First-principles data

With LDA, we obtain for the RP-type layered perovskite Ba2TiO4 (at zero stress) (remark: not checked against measurements) an energy relative to 1 perovskite BaTiO3 + 1 rock-salt BaO of -357.1 meV per formula unit.